Simulation summary

Within PBEsol, ordered In₀.₈Ga₀.₂P₀.₆Sb₀.₄ (space group R3m) (-0.8% biaxial strain parallel to (112̄0)) is found to have a strain-induced change in total energy of 1.110 meV per atom and a half-trace of the in-plane stress tensor (compression negative) of -0.836 GPa.
Within rVV10, Mo₃S₃Se₂Te (space group Cm) (+1.5% biaxial strain parallel to (001)) (remark: without LO-TO splitting) is found to have an ω_max(Γ) of 392 cm⁻¹.
Within GW (G0W0@PBE), rock salt VC (shear strain of +3.38% between the [110] and [001] directions) is found to have a theoretical E_gap of 0.00 eV. In experiments on unstrained VC (NaCl type, Fm-3m), the band gap is 0 eV (a metal, no gap).
Within PBEsol, HfRh₄Zn₂Si (space group P4/mmm) is found to have a theoretical E_gap of 0.00 eV.